Within HSE06 on r2SCAN geometries, an O atom (neighbours Ga at 1.87 Å (which has 4 O), Ga at 1.88 Å (5 O), Ga at 1.99 Å (4 O); 2.6 Å from the defect) at an O vacancy holding one H (charge 0; as H on metal; the missing O was bonded to 3 Ga; nearest metals Ga at 1.5 Å, Ga at 1.7 Å, Ga at 2.7 Å, Ga at 2.8 Å and Ga at 3.4 Å) in amorphous Ga2O3 (remark: not checked against measurements; a learned potential made the glass; this form is never the stable one in HSE06) is found to have an isotropic ¹⁷O hyperfine coupling of -70.5 MHz, a principal ¹⁷O hyperfine value (smallest in size) of -62.7 MHz, a principal ¹⁷O hyperfine value (middle in size) of -62.9 MHz and a principal ¹⁷O hyperfine value (largest in size) of -85.9 MHz.